Calculated properties

Compound  Symmetry  Case  Functional  Electron affinity [eV]
Mg4ZnO5 (100) surface  C2/m  film 17.2 angstroms in thickness  PBEsol  4.01